DFT results

[rev-vdW-DF2] vacancy of S in free-standing monolayer MoS2 (2H) under 2% biaxial compression (remark: such values missed their lab check): charge-state transition level (0/-) referenced to the VBM = 1.64 eV, charge-state transition level (0/-) under the CBM = 0.17 eV, CTL (0/-1) w.r.t. vacuum = -4.43 eV
[r²SCAN-D4//PBE0-D3(BJ)] the gas-phase reaction CH3CH(OH)CH2NCH2 → CH3C(CH2)OH + CH2NH (remark: not checked against measurements): ΔHr(T = 298 K) = 63.2 kJ mol⁻¹
[DFT (PBEsol)] 180° domain wall parallel to (11-20) in ZnO (wurtzite, P6_3mc), the armchair inversion boundary, at +1% biaxial strain across the polar axis (remark: not checked against measurements): DW energy = 172.9 mJ/m², barrier to domain-wall propagation by one step, whole wall moving together = 114.1 mJ/m², polarization difference across the domain wall = 162.2 μC cm⁻²
[ωB97X-D3(BJ)] gas-phase abstraction MoH2Cp2 + O → MoHCp2 + OH: ΔS_rxn at 298 K and 1 bar = 33.1 J/(mol K), zero-point energy difference (products minus reactants) = -3.4 kJ mol⁻¹
[r2SCAN meta-GGA] V/N co-substituted polar orthorhombic Hf0.5Zr0.5O2, V at 12.5% of the cation sublattice and N at 6.25% of the anion sublattice, stress-free, one quasi-random Hf14Zr14V4O60N4 cell (remark: not checked against measurements): cell length a = 5.328 Å, lattice parameter b = 5.018 Å, lattice constant c = 5.072 Å
[ωB97M-V//ωB97X-D3(BJ)] entrance-channel complex of the gas-phase Si(OCH3)3(CH2CH2CH3) + c-(OSiH2OSiH2OSiH2OSiH2) → Si(OCH3)2(CH2CH2CH3)(OSiH2OSiH2OSiH2OSiH2OCH3) reaction, singlet; second reactant: a molecular model of a siloxane ring of four Si; surface modeled: silica (remark: not checked against measurements): enthalpy minus the summed enthalpies of the isolated reactants, all at 298 K = -46.9 kJ mol⁻¹
[HSE06 on r²SCAN geometries] amorphous form of InGaZnO4, O atom (bonded to 3 In and 1 Ga; 3.56 Å from the defect) at an O vacancy holding one H (charge -1; as H on metal; the missing O was bonded to 1 In, 1 Ga and 1 Zn; nearest metals In at 1.5 Å, Ga at 1.6 Å, Ga at 2.6 Å, Ga at 3.5 Å and Ga at 3.6 Å) (remark: such values missed their lab check; a learned potential made the glass; the structure isn't a minimum in HSE06; metals trap two of the electrons, and in HSE06 such forms are almost never as stable as charge +1): nuclear quadrupole coupling constant C_Q of ¹⁷O = -2.39 MHz
[ωB97M-V//ωB97X-D3(BJ)] the gas-phase dissociative ionization e⁻ + TaCl(OMe) → Ta(OMe) + Cl⁺ + 2 e⁻ (remark: not checked against measurements; a ground state's spin is unsure; spin-contaminated): thermochemical threshold Eth(0 K) = 18.41 eV
[DD-r²SCAN] sinoite (Si2N2O), O-on-N antisite defect (O_N), in its lowest form at each charge (remark: not checked against measurements): relaxation volume for q = -1, EF at the VBM = 1.6 Å³, relaxation volume in charge state -1 with the Fermi level at the conduction band minimum = -8.5 Å³, change in formation energy per unit tensile biaxial strain in the (001) plane for charge state -1 with the Fermi level at the valence band maximum = -138 meV/%, strain derivative of the defect formation energy under uniaxial tension along [100], charge state -1, Fermi level at the VBM = -54 meV/%
[LDA on PBEsol geometries] Al3Sc (#221), randomly placed interstitial O atoms, 12.0 per 100 lattice sites: Fermi-level DOS per atom = 0.37 states/(eV atom)
[r²SCAN-D4//ωB97X-D3(BJ)] gas-phase ion-pair formation e⁻ + WO(NMe2) → WO⁺ + NMe2⁻ + e⁻ (remark: not checked against measurements): thermochemical threshold Eth(0 K) = 11.05 eV
[r2SCAN meta-GGA] amorphous phase of In-Ga-Zn-O with 4:2:3 cation stoichiometry, O atom (bonded to 1 In, 2 Ga and 1 Zn; 3.28 Å from the defect) at interstitial H (charge -1; as a hydroxyl; nearest metals Zn at 2.4 Å, Ga at 2.5 Å, Zn at 3.0 Å, In at 3.2 Å and Ga at 3.3 Å) (remark: such values missed their lab check; a learned potential made the glass; it may ionize in a larger cell; metals trap two of the electrons, and in HSE06 such forms are almost never as stable as charge +1; includes a lasting rearrangement of the glass): nuclear quadrupole coupling constant C_Q of ¹⁷O = -2.40 MHz, asymmetry parameter η of the electric field gradient tensor = 0.61
[HSE06 on r²SCAN geometries] amorphous In-Ga-Zn oxide (In:Ga:Zn = 2:1:1), O atom (neighbours Ga at 2.00 Å (which has 5 O), In at 2.06 Å (4 O), In at 2.27 Å (5 O), In at 2.31 Å (3 O); 2.82 Å from the defect) at an O vacancy holding one H (charge -1; as H on metal; the missing O was bonded to 4 In; nearest metals In at 1.9 Å, In at 2.4 Å, In at 2.7 Å, In at 2.9 Å and In at 3.5 Å) (remark: such values missed their lab check; a learned potential made the glass; it may ionize in a larger cell; metals trap two of the electrons, and in HSE06 such forms are almost never as stable as charge +1): nuclear quadrupole coupling constant C_Q of ¹⁷O = -3.76 MHz, asymmetry parameter η of the electric field gradient tensor = 0.77
[DD-PBE0 on HSE06 geometries] zinc-blende GaAs (F-43m), vacancy of Ga next to interstitial H, charge 0, spin 1, about Cs symmetry (remark: the ground state is unsure): total arsenic spin population = 1.66 electrons, total gallium spin population = 0.30 electrons, total hydrogen spin population = 0.03 electrons
[transition-state theory on RPBE//r²SCAN+rVV10] α-cristobalite SiO2(101) with 4.9 single silanols per nm², reaction O-SiMe3* + ZrCl4 → O-ZrCl3* + SiMe3Cl (inhibitor's displacement; following O-H* + SiMe3(NMe2) → O-SiMe3* + HNMe2; the grafted Si is bonded to one O of the surface), 1.63 nm² cell (remark: not checked against measurements; a higher saddle may lie on the way): log10 r (r in s⁻¹ per free site), from the gas phase at 1 Torr and 100 °C = -36.5, log10 r (r in s⁻¹ per free site), from the gas phase at 1 Torr and 200 °C = -29.0, log10 r (r in s⁻¹ per free site), from the gas phase at 1 Torr and 300 °C = -24.0, log10 r (r in s⁻¹ per free site), from the gas phase at 1 Torr and 400 °C = -20.5
[rev-vdW-DF2] HCl adsorbed on (112)-oriented, Si-terminated tetragonal MoSi2 after predeposition of 4.8 Si atoms per nm², 1.24 nm² cell (remark: this method missed its lab check on clean surfaces): adsorption energy E_ads (negative = bound) = -0.35 eV, shift in adsorption energy vs. the clean surface (positive if weaker) = -0.08 eV